According to r2SCAN meta-GGA, the (010) surface of Pd16B3 (space group C2/c) (remark: on (010), C nearest to Pd, O to B) has a dissociative adsorption barrier of gas-phase CO2 (r2SCAN) of 0.72 eV.